DFT results

InB₃As₄ [R3m] (at p = 10 GPa) was studied in PET-MAD-S 1.6 (machine-learned potential), where its lowest Γ-point phonon frequency excluding acoustic modes (imaginary reported as negative) equals 30.45 1/cm. Within PBEsol, TiPdAg2 [Pmmn] is found to have a lowest Γ-point phonon frequency excluding acoustic modes (imaginary reported as negative) of 65.64 1/cm, an EPC constant λ of 0.282 and an electron MFP at 300 K of 6.170 nm. ScGaAl2N4 [P-42m] (+0.5% biaxial strain in the (001) plane) was studied in r²SCAN, where its calculated minimum direct band gap equals 3.853 eV. Within LDA, TaTiMo₁₀ [C2/m] is found to have a calculated E_gap of 0.0 eV. Y₂LiSn [P4/mmm] was studied in HSE06, where its C13 equals 37.33 GPa, its C33 equals 83.95 GPa, its C44 equals 45.55 GPa, its Poisson's ratio (Voigt–Reuss–Hill average) equals 0.224, its longitudinal sound velocity v_l (polycrystalline) equals 4.503 km/s and its polycrystalline transverse sound velocity equals 2.686 km/s. Sr₃Ca₃Pt₃AgAu₂ [C2] was studied in optPBE-vdW, where its average volume per atom equals 27 Å³ per atom. Mg2SnGeN4 [I-4] was studied in HSE06, where its bulk modulus B equals 151 GPa. iridium oxide [P4₂/mnm] (uniaxial strain ε = -1% along [100]) was studied in PBEsol, where its lowest Γ-point phonon frequency excluding acoustic modes (imaginary reported as negative) equals 176.7 1/cm. ZrNiCuAl [P6₃mc] was studied in PBEsol, where its average volume per atom equals 15 Å³ per atom. Co3CuAl2 [P4mm] (+1.5% biaxial strain in the (001) plane) was studied in OFR2, where its N(E) within ~0.2 eV of E_F equals 0.673 states/eV per atom, its DOS spin polarization near E_F equals -36.54 %, its largest local spin magnetic moment μ_spin equals 1.496 μB, its E_strained − E_unstrained equals 1.841 meV/atom and its mean in-plane stress σ_∥ (positive = tensile) equals 2.242 GPa. Ti₂GaO [R3m] was studied in r²SCAN, where its cell parameter a equals 2.904 Å, its c-axis lattice parameter equals 20.91 Å, its density equals 5.920 g/cc and its nearest-neighbor distance averaged over all atoms equals 2.280 Å. RhNiAl₂ [P4/mmm] was studied in PBEsol, where its direction-averaged ρλ equals 11.05 10⁻¹⁶ Ω m², its ρλ figure of merit for basal-plane transport equals 11.50 10⁻¹⁶ Ω m², its out-of-plane (c-axis) ρλ product equals 10.24 10⁻¹⁶ Ω m², its Poisson's ratio (Voigt–Reuss–Hill average) equals 0.305, its longitudinal sound velocity v_l (polycrystalline) equals 6.519 km/s and its polycrystalline transverse sound velocity equals 3.452 km/s.